We ran PBEsol on the neutral V_Co defect in cubic NbMnCoGa in F-43m (32-atom cell, from the pure elements) and found that its energy of formation is 1.9 eV.
We ran PBEsol on tetragonal La2Y4Sn3O2 in I4/mmm (remark: doubtful: the average over energy may be far from the value at the Fermi level itself, and can even change the other way) and found that its DOS near EF (about ±0.4 eV) is 0.543 states/eV per atom.
We ran HSE06 on the Eu_Sr defect in monoclinic ordered Sr0.5Ca0.5N2 in C2 (1 in 4) and found that its total spin magnetic moment of the cell is 7 Bohr magnetons and its maximum local spin moment is 6.758 Bohr magnetons.
When rhombohedral Ag4Cu3Al in R3m is calculated with EAM (force field), the stiffness matrix element C44 is 31.09 GPa, the νH is 0.364, the speed of sound (longitudinal, polycrystalline) is 4.273 km s⁻¹, the S-wave velocity of the polycrystalline material is 1.975 km s⁻¹ and the Debye temperature from elastic wave velocities is 266.6 K.